Within DFT (PBEsol), Rb2P3 [Fmmm] (carriers: holes, per-atom: 0.1) is found to have an ω_log at 0.1 holes/atom of 25.0 meV.